{"compound": "the gas-phase dissociation SiEtF → SiF + C2H5", "method": "r²SCAN-D4//ωB97X-D3(BJ)", "remark": "not checked against measurements", "bond dissociation energy D_0 [eV]": 2.77}
{"compound": "gas-phase dissociation InMe2(OPh) → InMe2 + OPh", "method": "r²SCAN-D4//ωB97X-D3(BJ)", "remark": "not checked against measurements", "bond dissociation energy D_0 [eV]": 2.71}
{"compound": "gas-phase dissociation Zn(NEtMe) → Zn + NEtMe", "method": "B2GP-PLYP-D3(BJ)//ωB97X-D3(BJ)", "remark": "not checked against measurements", "bond dissociation energy D_0 [eV]": 0.44}
{"compound": "cleavage of the RuF–NH2 bond in gas-phase RuF(NH2)", "method": "ωB97M-V//ωB97X-D3(BJ)", "remark": "not checked against measurements", "bond dissociation energy D_0 [eV]": 3.20}
{"compound": "ReO2(NH2) → ReO(NH2) + O (gas phase)", "method": "ωB97M-V//ωB97X-D3(BJ)", "remark": "not checked against measurements", "bond dissociation energy D_0 [eV]": 7.05}
{"compound": "cleavage of the SiH2–CO bond in gas-phase SiH2(CO)", "method": "B2GP-PLYP-D3(BJ)//ωB97X-D3(BJ)", "remark": "not checked against measurements", "bond dissociation energy D_0 [eV]": 1.04}
{"compound": "the gas-phase dissociation SiClBrI → SiBrI + Cl", "method": "CCSD(T)//ωB97X-D3(BJ)", "remark": "not checked against measurements", "bond dissociation energy D_0 [eV]": 2.85}
{"compound": "homolytic cleavage of the Ti–I bond in gaseous TiI", "method": "r²SCAN-D4//ωB97X-D3(BJ)", "remark": "not checked against measurements; includes a large, rough spin-orbit shift; a ground state's spin is unsure", "bond dissociation energy D_0 [eV]": 3.75}